DFT results

Compound & Space group & Theory & S-wave velocity of the polycrystalline material [km s⁻¹] & θ$_{D}$ from elastic constants [K] \\
\hline
AlGa$_{3}$SnSb$_{2}$Te & Cm & PET-OMAD-S (machine-learned potential) & 2.157 & 232.5 \\